| Crystal | Symmetry | Case | Method | a-axis length [Å] | Unit cell dimension b [Å] | c lattice constant [Å] | ρ_calc [g/cm3] | Mean nearest-neighbor separation [Å] | Shortest center-to-vertex distance in the Ge coordination polyhedron [Å] |
|---|---|---|---|---|---|---|---|---|---|
| GeSi6C | Amm2 | +1.5% uniaxial strain along [001] | r²SCAN | 3.653 | 7.369 | 10.59 | 2.951 | 2.151 | 2.299 |